DFT results

We ran HSE on LaHfNi₂ [Amm2, orthorhombic] and found that its density of states within about 0.2 eV of the Fermi level is 0.585 states/eV per atom and its mean Fermi velocity is 4.500 10⁵ m/s.

When CaZn2Ge2 [C2/m] is calculated with GGA-PBEsol, the density of states within about 0.2 eV of the Fermi level is 0.165 states/eV per atom and the resistivity times mean free path, ρλ (mean over directions) is 48.03 10⁻¹⁶ Ω m².

We ran DFT-LDA on Ti2Nb2Ru [I4/mmm] and found that its density of states within about 0.2 eV of the Fermi level is 1.038 states/eV per atom.

When KTlCu₂Br₃Cl [P1, triclinic] is calculated with GGA-PBEsol, the longitudinal speed of sound in a polycrystal is 1.925 km/s, the transverse speed of sound in a polycrystal is 0.959 km/s and the elastic Debye temperature is 104.7 K.

When PdNi₂Sn [P4/mmm, tetragonal] is calculated with AM05, the formation energy is -0.2 eV per atom.

We ran HSE on PbZn₃O₄ [P-4m2, tetragonal] and found that its formation energy is -1.3 eV per atom.

When NbNiCo₄ [F-43m, cubic] (fixed NbRhCo₄ cell) is calculated with LDA (VWN), the density of states within about 0.2 eV of the Fermi level is 1.836 states/eV per atom, the spin polarisation near the Fermi level is -66.24 % and the largest spin moment on one atom is 0.959 μB.

We ran GGA-PBEsol on Ru4NiPdAl4 [Amm2] (-1% uniaxial strain along [001]) and found that its lowest optical phonon at the zone centre (negative if imaginary) is -50.92 cm⁻¹.